Calculated properties

* LiAl₅O₈ (space group Pmna): MACE-MPA-0 (machine-learned potential) E_f -3.1 eV/atom
* Ti₄CoAlN₂ (space group P-6m2): PET-OMat-S (machine-learned potential) E_f -1.1 eV/atom